Calculated properties

* MnFeCo₂ (space group Imm2), (001)-plane biaxial strain: +2.4%: MEAM (force field) E_strained − E_unstrained 13.05 meV per atom, average of the two in-plane principal stresses (tension taken as positive) 7.191 GPa
* CuWO₄ (space group P1̄), (010)-plane biaxial strain: +3%: CHGNet 0.3.0+D3(BJ) (machine-learned potential) E_strained − E_unstrained 7.722 meV per atom, average of the two in-plane principal stresses (tension taken as positive) 3.529 GPa
* HfMoSi (space group Pnma), +1.12% shear deformation between [100] and [010]: MACE-MPA-0 (machine-learned potential) E_strained − E_unstrained 0.889 meV per atom, stress in shear 1.542 GPa
* ordered Al₁.₇₅In₀.₂₅NP (space group Cm), (010)-plane biaxial strain: +1%: PET-MAD-S 1.6 (machine-learned potential) E_strained − E_unstrained 2.423 meV per atom, average of the two in-plane principal stresses (tension taken as positive) 2.493 GPa
* ordered Mg₀.₅Zn₀.₅O (space group P3m1), +3.6% uniaxial deformation along [0001]: rigid-ion Morse (force field) E_strained − E_unstrained 4.158 meV per atom, uniaxial tensile stress (negative in compression) 3.478 GPa
* NaBa₄Bi₃O (space group I4/mcm), +3% uniaxial deformation along [001]: DFT-PBEsol E_strained − E_unstrained 3.733 meV per atom, uniaxial tensile stress (negative in compression) 1.171 GPa
* In2GeSiO7 (space group Cm), -2.25% biaxial strain in the (001) plane, other dimensions held: PET-MAD-S 1.6+D3(BJ) (machine-learned potential) E_strained − E_unstrained 11.82 meV per atom, average of the two in-plane principal stresses (tension taken as positive) -6.827 GPa
* YLuAl₂O₆ (space group P3̄m1), +2.4% uniaxial deformation along [0001]: MACE-MPA-0+D3(BJ) (machine-learned potential) E_strained − E_unstrained 3.421 meV per atom, uniaxial tensile stress (negative in compression) 4.014 GPa
* Sb₂FeGaO₆ (space group R3), (0001)-plane biaxial strain: -2%: PET-OMat-S (machine-learned potential) E_strained − E_unstrained 8.157 meV per atom, average of the two in-plane principal stresses (tension taken as positive) -5.123 GPa
* orthorhombic PtSi, +2% [100] uniaxial strain, lateral dimensions fixed: PET-OMAD-S (machine-learned potential) E_strained − E_unstrained 4.388 meV per atom, uniaxial tensile stress (negative in compression) 4.604 GPa
* wurtzite GaN, -1.5% uniaxial deformation along [0001]: Tersoff (force field) E_strained − E_unstrained 2.582 meV per atom, uniaxial tensile stress (negative in compression) -4.814 GPa
* CrFeCo₄Ge₂ (space group R3̄m), (0001)-plane biaxial strain: +2%: PET-OMat-S (machine-learned potential) E_strained − E_unstrained 10.79 meV per atom, average of the two in-plane principal stresses (tension taken as positive) 7.067 GPa